Calculated properties

Within r²SCAN+rVV10, Ti3Si5C8 [P3m1] is found to have a density of states within about 0.4 eV of the Fermi level of 0.319 states/eV per atom, a spin polarisation near the Fermi level of 16.95 % and a largest spin moment on one atom of 0.557 μB.
Within DFT (r2SCAN), Ni2Si [Pnma] (+2% uniaxial strain along [010]) is found to have a density of states within about 0.4 eV of the Fermi level of 0.406 states/eV per atom, an energy relative to the unstrained cell of 3.277 meV/atom and a uniaxial stress, positive in tension of 4.875 GPa.
Within DFT (LDA), Co6InGa3Al2 [Cm] is found to have a density of states within about 0.4 eV of the Fermi level of 0.619 states/eV per atom.
Within r²SCAN-L, BGa2Sb3As6 [P3m1] is found to have a density of states within about 0.4 eV of the Fermi level of 0.294 states/eV per atom.
Within vdW-DF2, Ni3Pd3Sn2 [P21/m] (+4.5% shear strain between [001] and [010]) is found to have a density of states within about 0.4 eV of the Fermi level of 0.672 states/eV per atom.
Within DFT (LDA), C4N5Se3 [P-1] (biaxially strained by +2% in the (001) plane) (remark: doubtful: the average over energy may be far from the value at the Fermi level itself, and can even change the other way) is found to have a density of states within about 0.4 eV of the Fermi level of 0.196 states/eV per atom.
CdSnSb2 [Amm2] was studied in revTPSS, where its density of states within about 0.4 eV of the Fermi level equals 0.236 states/eV per atom.
tungsten silicide [Pnma] (biaxially strained by +1.6% in the (001) plane) was studied in rev-vdW-DF2, where its density of states within about 0.4 eV of the Fermi level equals 0.104 states/eV per atom.
Within AM05, Sn4Zn4Se7Te [P3m1] is found to have a density of states within about 0.4 eV of the Fermi level of 0.241 states/eV per atom.
Zn7S5SeTe [R3m] was studied in DFT-PBEsol, where its density of states within about 0.4 eV of the Fermi level equals 0.147 states/eV per atom.
V5C6 [Cmmm] was studied in SOGGA, where its density of states within about 0.4 eV of the Fermi level equals 0.565 states/eV per atom.
Within r²SCAN+rVV10, GeSi4C [P3m1] is found to have a density of states within about 0.4 eV of the Fermi level of 0.214 states/eV per atom.
PdPt3Se8 [R-3] (biaxially strained by +1.6% in the (0001) plane) was studied in hybrid DFT (HSE06), where its density of states within about 0.4 eV of the Fermi level equals 0.436 states/eV per atom, its energy relative to the unstrained cell equals 4.503 meV/atom and its mean in-plane stress, positive in tension equals 2.219 GPa.
ordered PbGe0.25Si1.75 [P3m1] (at the lattice parameters of Sn4GeSi7) was studied in LAK, where its density of states within about 0.4 eV of the Fermi level equals 0.226 states/eV per atom.
Within WC, Mn4GaAl3 [Pmmm] (spins ferromagnetic) is found to have a density of states within about 0.4 eV of the Fermi level of 0.594 states/eV per atom, a spin polarisation near the Fermi level of -33.07 % and a largest spin moment on one atom of 2.461 μB.
Within TASK, ordered TiSe1.5Te0.5 [P-6m2] is found to have a density of states within about 0.4 eV of the Fermi level of 0.485 states/eV per atom.
Y2HfZrZn12 [P-6m2] was studied in OFR2, where its density of states within about 0.4 eV of the Fermi level equals 0.435 states/eV per atom.
Within DFT-PBEsol, Sr2NiTaO6 [Fm-3m] ((111)-layered antiferromagnetic order) is found to have a density of states within about 0.4 eV of the Fermi level of 0.270 states/eV per atom, a largest spin moment on one atom of 0.454 μB and an energy relative to the ferromagnetic start of 119.3 meV per Ni atom.
HfRhP [Pnma] (biaxially strained by -1.5% in the (001) plane) was studied in DFT (r2SCAN), where its density of states within about 0.4 eV of the Fermi level equals 0.186 states/eV per atom, its energy relative to the unstrained cell equals 8.496 meV/atom and its mean in-plane stress, positive in tension equals -6.159 GPa.
Within DFT (r2SCAN), Ti4ZnRh [P4/nmm] (uniaxial strain ε = +0.75% along [110]) is found to have a density of states within about 0.4 eV of the Fermi level of 0.649 states/eV per atom, an energy relative to the unstrained cell of 0.295 meV/atom and a uniaxial stress, positive in tension of 1.212 GPa.
Within r²SCAN+rVV10, Nb6V7 [R-3m] is found to have a density of states within about 0.4 eV of the Fermi level of 1.009 states/eV per atom.
Within DFT (r2SCAN), Pb2CdSnTe4 [P4mm] (P4mm ordered phase, 29% dissimilar pairs) (remark: doubtful) is found to have a density of states within about 0.4 eV of the Fermi level of 0.139 states/eV per atom.
Within optB88-vdW, Ti3GaN2 [P63/mmc] is found to have a density of states within about 0.4 eV of the Fermi level of 0.494 states/eV per atom.
Within DFT (r2SCAN), Zr5GaCd2 [I4/mcm] is found to have a density of states within about 0.4 eV of the Fermi level of 1.146 states/eV per atom.